First-principles data

formula & symmetry & system & theory & frequency of the lowest Γ-point optical mode (negative values denote imaginary frequencies) [cm⁻¹] \\
\hline
Mg2Pd3Sb & P-3m1 & -2.4% biaxial strain in the (0001) plane & PET-MAD-S 1.6 (machine-learned potential) & 85.84 \\